Computed values

Crystal & Space group & System & Functional & Remark & Result & observed \\
\hline
smithsonite (zinc(II) carbonate) & - & Eu$_\text{Zn}$ & r2SCAN with HSE06 band edges & - & trap level E$_t$ − E$_v$ (+1/0) 2.98 eV; trap depth E$_c$ − E$_t$ (+1/0) 2.84 eV & - \\
AlN (aluminium nitride) & - & Fe$_\text{Al}$ & r2SCAN with HSE06 band edges & - & trap level E$_t$ − E$_v$ (+2/+1) 0.35 eV; trap depth E$_c$ − E$_t$ (+2/+1) 5.25 eV; trap level E$_t$ − E$_v$ (+1/0) 0.99 eV; trap depth E$_c$ − E$_t$ (+1/0) 4.61 eV; trap level E$_t$ − E$_v$ (0/−1) 3.74 eV; trap depth E$_c$ − E$_t$ (0/−1) 1.86 eV & AlN (P63mc): defect level above the valence band 3 eV (polycrystal, for Fe, acceptor, (-/0) transition, photoluminescence excitation spectroscopy) \\
LaTmO3 & Pnma & interstitial Tm & HSE06 & 4f levels left out & trap level E$_t$ − E$_v$ (+3/+2) 4.61 eV; trap depth E$_c$ − E$_t$ (+3/+2) 1.84 eV; trap level E$_t$ − E$_v$ (+2/+1) 4.96 eV; trap depth E$_c$ − E$_t$ (+2/+1) 1.49 eV; trap level E$_t$ − E$_v$ (+1/0) 5.05 eV; trap depth E$_c$ − E$_t$ (+1/0) 1.40 eV & - \\
triclinic ordered Hf$_{0.25}$Zr$_{0.75}$O$_2$ & P1, no. 1 & Hf$_\text{i}$ & HSE06 & further charges may be stable & trap level E$_t$ − E$_v$ (+1/0) 4.26 eV; trap depth E$_c$ − E$_t$ (+1/0) 1.30 eV & - \\
tetragonal Ga$_4$GeSb$_2$Te & I-42m, no. 121 & Si$_\text{Ga}$ & r2SCAN+rVV10 with HSE06 band edges & further charges may be stable & trap level E$_t$ − E$_v$ (+1/−1) 0.88 eV; trap depth E$_c$ − E$_t$ (+1/−1) 0.03 eV & - \\
monoclinic Ge(TeO$_3$)$_2$ & P2$_1$/c, no. 14 & Cr$_\text{Te}$ & DD-RSH-CAM & - & trap level E$_t$ − E$_v$ (−1/−2) 5.12 eV; trap depth E$_c$ − E$_t$ (−1/−2) 1.70 eV & - \\
Al5As3S3 & Pmm2 & F on S's site, site 1b at 0 0.5 0.81 & DD-RSH-CAM & - & trap level E$_t$ − E$_v$ (+1/−1) 2.38 eV; trap depth E$_c$ − E$_t$ (+1/−1) 0.29 eV & - \\
rhombohedral Mg$_3$TeO$_6$ (magnesium orthotellurate) & R-3, no. 148 & Mn$_\text{Mg}$ & HSE06 & - & trap level E$_t$ − E$_v$ (+2/+1) 0.95 eV; trap depth E$_c$ − E$_t$ (+2/+1) 4.15 eV; trap level E$_t$ − E$_v$ (+1/0) 2.24 eV; trap depth E$_c$ − E$_t$ (+1/0) 2.86 eV & - \\